r2SCAN+rVV10 run on NF3 adsorbed on a free sheet of graphene, coverage 0.77 per nm², intact finished: shortest nonbonded distance from adsorbate F to surface C = 3.28 Å, largest change in F-N bond length on adsorption = 0.002 Å